r²SCAN+rVV10 with HSE06 band edges run on InMg2AgSe4 (Cm), point defect V_Ag, growth conditions most conducive to defect formation finished: formation energy with Fermi level at valence band top (charge 0) = 0.96 eV, formation energy with Fermi level at valence band top (charge -1) = 1.08 eV
r²SCAN with HSE06 band edges run on SrBi6O20P4 (P-1), point defect O_i finished: transition level above valence band (+4/+3) = 0.34 eV, transition level below conduction band (+4/+3) = 4.59 eV, transition level above valence band (+3/+2) = 0.73 eV, transition level below conduction band (+3/+2) = 4.20 eV, transition level above valence band (+2/+1) = 0.82 eV, transition level below conduction band (+2/+1) = 4.11 eV
HSE run on Cu2Zn0.5Mg0.5SiS4 (Pmn2_1), substitutionally disordered alloy finished: calculated band gap = 2.78 eV
HSE run on CdSiAsP (I212121), Al on Si's site finished: transition level above valence band (0/-1) = 0.03 eV, transition level below conduction band (0/-1) = 1.82 eV
HSE run on MnAl2(PO4)2(OH)2·8H2O (P-1), (10-3) surface plane, 2 O termination above O2H6, from the bulk band edges finished: electron affinity = 1.61 eV
r²SCAN run on AlFe2Ge (Fm-3m), one aluminum and one germanium atom with their lattice sites swapped, charge: 0 finished: energy to exchange two nearby atoms = -0.12 eV
r²SCAN with HSE06 band edges run on CuBSeS (Cc), point defect F_Se finished: unpaired electrons (charge +1) = 0.00, unpaired electrons (charge 0) = 1, unpaired electrons (charge -1) = 0.00
DD-RSH-CAM run on W2CuYO8 (P-1), point defect Mg_Y (remark: further charges may be stable) finished: transition level above valence band (0/-1) = 2.25 eV, transition level below conduction band (0/-1) = 1.22 eV
r²SCAN run on Ni3Si0.75Ge0.25 (Pm-3m), substitutionally disordered alloy finished: volume = 10.6 Å³ per atom
r²SCAN with HSE06 band edges run on perovskite lanthanum rhodate, point defect Mg_La, growth conditions most conducive to defect formation finished: formation energy with Fermi level at valence band top (charge 0) = 1.96 eV, formation energy with Fermi level at valence band top (charge -1) = 2.02 eV
r²SCAN run on rock-salt mercury selenide (Fm-3m), point defect V_Se^{0}, Se-rich conditions (remark: Another defect let the crystal relax to a form that is 8 meV per atom lower, so the crystal may be unstable, though in a metal so small a gain may come from the sampling of k-points) finished: unrelaxed formation energy = 0.60 eV
r²SCAN run on RhYGe2 (Immm), (001) surface plane, half a plane of Y termination above 2 Ge finished: surface energy = 1.30 J/m²
r²SCAN run on Sr2Fe3O3Se2 (Pbam), Fe and Sr on each other's sites, charge: 0 finished: energy to exchange two nearby atoms = 2.85 eV
r²SCAN run on SnMgHo (I4/mmm), (001) surface plane, Ho termination above Sn finished: tensile surface stress averaged over directions = 0.8 N/m
r²SCAN+rVV10 run on antimony selenide (C2/m), (20-1) surface plane, Se termination above Sb finished: surface energy = 0.28 J/m²
r²SCAN run on lithium hexafluorostannate (P4_2/mnm), (101) surface plane, F termination above Li, from the bulk band edges finished: ionization potential = 9.63 eV